At the BLYP level, pyrite-type OsTe2 shows a lattice parameter along the a axis of 6.614 Å. In experiments on it, a = 6.382 Å (pyrite type).